Calculated properties

Task: estimate the PBEsol result for the barium strontium scandium oxide Ba2SrScO6 in Fm-3m.
Answer: density of states within about 0.2 eV of the Fermi level 1.527 states/eV per atom

Task: estimate the HSE06 result for the zirconium iridium nickel silicide Zr2IrNi3Si4 in P-4m2.
Answer: density of states within about 0.2 eV of the Fermi level 0.212 states/eV per atom

Q: What does LDA give for intermetallic Zr2FeIr in P4/mmm?
A: The density of states within about 0.2 eV of the Fermi level is 0.636 states/eV per atom, the mean Fermi velocity is 5.193 10⁵ m/s, the spin polarisation near the Fermi level is 33.57 % and the largest spin moment on one atom is 1.072 μB.

Task: estimate the LDA result for Mn2Ir in Fd-3m.
Answer: density of states within about 0.2 eV of the Fermi level 1.427 states/eV per atom, spin polarisation near the Fermi level 38.98 % and largest spin moment on one atom 0.719 μB

Q: What does r²SCAN give for intermetallic LaPd2 in Fd-3m (remark: doubtful: two programs disagree under PBEsol)?
A: The density of states within about 0.2 eV of the Fermi level is 0.464 states/eV per atom.

Task: estimate the LDA result for CaAgGe in P63/mmc.
Answer: density of states within about 0.2 eV of the Fermi level 0.406 states/eV per atom

Task: estimate the WC result for CuTi2Sb3 in P-4m2.
Answer: density of states within about 0.2 eV of the Fermi level 0.773 states/eV per atom

Task: estimate the r²SCAN result for NbSe in P4/nmm.
Answer: density of states within about 0.2 eV of the Fermi level 0.826 states/eV per atom